Simulation summary

r2SCAN predicts that Na3VO4 (Pmn21) has a hydrostatic piezoelectric charge coefficient of 3.4 pC/N, a minimum principal strain per unit electric field along the polar axis of -11.1 pC/N, a max. piezoelectric shear coefficient d_shear of 27.4 pC/N and a maximum thickness-shear electromechanical coupling coefficient k² of 21.1 %. r2SCAN gives NaSrCoH6 (F-43m) a hydrostatic piezoelectric charge coefficient of 0.0 pC/N, a max. piezoelectric shear coefficient d_shear of 7.7 pC/N and a maximum thickness-shear electromechanical coupling coefficient k² of 2.2 %. r2SCAN gives Na2PtF6 (sodium hexafluoroplatinate) (#150) a hydrostatic piezoelectric charge coefficient of 0.0 pC/N, a max. piezoelectric shear coefficient d_shear of 3.2 pC/N and a maximum thickness-shear electromechanical coupling coefficient k² of 0.3 %. r2SCAN predicts that Li2MgCl4 (#33) has a hydrostatic piezoelectric charge coefficient of 2.5 pC/N, a minimum principal strain per unit electric field along the polar axis of -10.4 pC/N, a max. piezoelectric shear coefficient d_shear of 28.3 pC/N and a maximum thickness-shear electromechanical coupling coefficient k² of 12.4 %. r2SCAN gives Tb3CuGeO7 (#173) a hydrostatic piezoelectric charge coefficient of 26.4 pC/N, a minimum principal strain per unit electric field along the polar axis of -26.6 pC/N, a max. piezoelectric shear coefficient d_shear of 82.0 pC/N and a maximum thickness-shear electromechanical coupling coefficient k² of 30.7 %. r2SCAN predicts that MoO3 (molybdenum(VI) oxide) (#7) has a hydrostatic piezoelectric charge coefficient of 14.7 pC/N, a max. piezoelectric shear coefficient d_shear of 378.0 pC/N and a maximum thickness-shear electromechanical coupling coefficient k² of 83.9 %. r2SCAN predicts that NaHSO4·H2O (Cc) has a hydrostatic piezoelectric charge coefficient of 6.3 pC/N, a max. piezoelectric shear coefficient d_shear of 14.8 pC/N and a maximum thickness-shear electromechanical coupling coefficient k² of 2.3 %. r2SCAN+rVV10 predicts that LiZn2Cl5 (#4) has a hydrostatic piezoelectric charge coefficient of 0.5 pC/N, a minimum principal strain per unit electric field along the polar axis of -10.3 pC/N, a max. piezoelectric shear coefficient d_shear of 22.7 pC/N and a maximum thickness-shear electromechanical coupling coefficient k² of 8.5 %. r2SCAN+rVV10 predicts that Ba4H4ICl3 (P4mm) has a hydrostatic piezoelectric charge coefficient of 8.5 pC/N, a minimum principal strain per unit electric field along the polar axis of -2.7 pC/N, a max. piezoelectric shear coefficient d_shear of 13.2 pC/N and a maximum thickness-shear electromechanical coupling coefficient k² of 2.2 %. r2SCAN predicts that SrAlSiH (#156) has a hydrostatic piezoelectric charge coefficient of 8.1 pC/N, a minimum principal strain per unit electric field along the polar axis of -0.4 pC/N, a highest shear piezoelectric constant d of any crystal cut of 8.7 pC/N and a maximum thickness-shear electromechanical coupling coefficient k² of 2.3 %. r2SCAN+rVV10 predicts that tetragonal silver cadmium iodide (#121) has a hydrostatic piezoelectric charge coefficient of 0.0 pC/N, a max. piezoelectric shear coefficient d_shear of 34.4 pC/N and a maximum thickness-shear electromechanical coupling coefficient k² of 10.4 %. r2SCAN predicts that LiDyTi2O6 (#146) has a hydrostatic piezoelectric charge coefficient of 18.4 pC/N, a minimum principal strain per unit electric field along the polar axis of 0.0 pC/N, a max. piezoelectric shear coefficient d_shear of 150.4 pC/N and a maximum thickness-shear electromechanical coupling coefficient k² of 61.3 %. r2SCAN+rVV10 predicts that Na3PSe2S2 (#42) has a hydrostatic piezoelectric charge coefficient of 8.8 pC/N, a minimum principal strain per unit electric field along the polar axis of -16.9 pC/N, a max. piezoelectric shear coefficient d_shear of 61.2 pC/N and a maximum thickness-shear electromechanical coupling coefficient k² of 29.8 %. r2SCAN gives Fe2P-type barium chloride a hydrostatic piezoelectric charge coefficient of 0.0 pC/N, a max. piezoelectric shear coefficient d_shear of 33.2 pC/N and a maximum thickness-shear electromechanical coupling coefficient k² of 15.2 %. r2SCAN predicts that huntite-type YGa3(BO3)4 (R32) has a hydrostatic piezoelectric charge coefficient of 0.0 pC/N, a max. piezoelectric shear coefficient d_shear of 16.8 pC/N and a maximum thickness-shear electromechanical coupling coefficient k² of 11.9 %.